Computed values

## C (Fd-3m, no. 227), substitutional sodium atom, charge -2, spin 1/2, about C3v symmetry, nucleus: Na with 12 C at 1.86 to 2.57 Å, part of the defect, 1.86 Å from the atom with the most spin
r2SCAN on HSE06 geometries results
quadrupole coupling eQVzz/h of ²³Na: 8.86 MHz
net spin on the atom (in its Voronoi cell): 0.051 electrons

## MgO (Fm-3m, no. 225), oxygen vacancy defect paired with a substitutional sodium impurity at the magnesium site, charge 0, spin 1/2, about C4v symmetry, nucleus: Na with 5 O at 2.21 to 2.22 Å, part of the defect, 4.27 Å from the atom with the most spin
DD-PBE0 on HSE06 geometries results
quadrupole coupling eQVzz/h of ²³Na: 4.23 MHz
net spin on the atom (in its Voronoi cell): 0.109 electrons

## α-quartz SiO2 (P3221), S on O's site next to interstitial Na, charge 0, spin 1/2, about C1 symmetry, nucleus: Na with 5 O at 2.17 to 2.59 Å and 1 S at 2.69 Å, part of the defect, 2.85 Å from the atom with the most spin
DD-PBE0 on HSE06 geometries results
quadrupole coupling eQVzz/h of ²³Na: -5.07 MHz
net spin on the atom (in its Voronoi cell): 0.002 electrons